{"compound": "hafnon (HfSiO4)", "system": "Mg_{Hf}", "method": "hybrid DFT (HSE06)", "remark": "this charge state isn't settled", "distance from the Mg atom to its nearest neighbour, O (charge -2) [Å]": 2.12, "displacement of the Mg atom from the lattice site (charge -2) [Å]": 0.00}
{"compound": "HfZrO4", "space_group": "P-1", "system": "Mg on Zr's site, an ordered alloy", "method": "DD-RSH-CAM", "distance from the Mg atom to its nearest neighbour, O (charge -2) [Å]": 2.03, "displacement of the Mg atom from the lattice site (charge -2) [Å]": 0.09}
{"compound": "bixbyite Sc2O3", "system": "Mg_{Sc}, Wyckoff 24d, CN = 6 (O), d_avg = 2.12 Å", "method": "hybrid DFT (HSE06)", "distance from the Mg atom to its nearest neighbour, O (charge +3) [Å]": 1.93, "displacement of the Mg atom from the lattice site (charge +3) [Å]": 0.49, "distance from the Mg atom to its nearest neighbour, O (charge +1) [Å]": 2.05, "displacement of the Mg atom from the lattice site (charge +1) [Å]": 0.22, "distance from the Mg atom to its nearest neighbour, O (charge -1) [Å]": 2.08, "displacement of the Mg atom from the lattice site (charge -1) [Å]": 0.02}
{"compound": "beta-Ga2O3", "space_group": "C2/m", "system": "interstitial Mg", "method": "DFT (r2SCAN)", "distance from the Mg atom to its nearest neighbour, O (charge +2) [Å]": 1.90}
{"compound": "ZrO2", "space_group": "P42/nmc", "system": "Mg_{Zr}", "method": "DD-RSH-CAM", "distance from the Mg atom to its nearest neighbour, O (charge +2) [Å]": 1.99, "displacement of the Mg atom from the lattice site (charge +2) [Å]": 0.36, "distance from the Mg atom to its nearest neighbour, O (charge 0) [Å]": 1.99, "displacement of the Mg atom from the lattice site (charge 0) [Å]": 0.32, "distance from the Mg atom to its nearest neighbour, O (charge -2) [Å]": 2.06, "displacement of the Mg atom from the lattice site (charge -2) [Å]": 0.00}
{"compound": "corundum (Al2O3)", "system": "Mg_{Al}", "method": "DFT (r2SCAN)", "distance from the Mg atom to its nearest neighbour, O (charge 0) [Å]": 1.89, "displacement of the Mg atom from the lattice site (charge 0) [Å]": 0.14}